Calculated properties

Q: What does HSE06 give for PtI4 (C2/c)?
A: The computed minimum vertical gap between the valence and conduction bands is 1.00 eV.

Q: What does HSE06 give for Rb2OTe (Cmc21)?
A: The computed minimum vertical gap between the valence and conduction bands is 3.12 eV.

Task: estimate the r²SCAN result for ScAl3O6 (C222).
Answer: computed minimum vertical gap between the valence and conduction bands 4.29 eV

Task: estimate the HSE06 result for Sr3SnCl8 (I4/mmm).
Answer: computed minimum vertical gap between the valence and conduction bands 5.06 eV

Task: estimate the HSE06 result for TlAlO2 (I-42d).
Answer: computed minimum vertical gap between the valence and conduction bands 3.69 eV

Task: estimate the HSE06 result for LuAlF6 (P21/c).
Answer: computed minimum vertical gap between the valence and conduction bands 9.74 eV

Task: estimate the HSE06 result for LiTl2InF6 (Fm-3m).
Answer: computed minimum vertical gap between the valence and conduction bands 5.28 eV, calculated density 6.97 g cm⁻³ and formation energy ΔE_cp relative to the most competing phases 21 meV atom⁻¹

Q: What does HSE06 give for Cs2CaGeF6 (Fm-3m)?
A: The computed minimum vertical gap between the valence and conduction bands is 6.31 eV, the calculated density is 4.37 g cm⁻³ and the formation energy ΔE_cp relative to the most competing phases is 147 meV atom⁻¹.

Q: What does r²SCAN give for Rb4Ba5W7O28 (P2)?
A: The computed minimum vertical gap between the valence and conduction bands is 4.58 eV.

Q: What does HSE06+D3 give for Cd2SeBr2 (I-4m2)?
A: The computed minimum vertical gap between the valence and conduction bands is 2.68 eV, the calculated density is 5.06 g cm⁻³ and the formation energy ΔE_cp relative to the most competing phases is 48 meV atom⁻¹.

Task: estimate the r2SCANh result for SrHgSeS (Cm).
Answer: computed minimum vertical gap between the valence and conduction bands 3.11 eV and calculated density 5.35 g cm⁻³

Task: estimate the r²SCAN result for NaBa4B3N6 (Im-3m).
Answer: computed minimum vertical gap between the valence and conduction bands 2.97 eV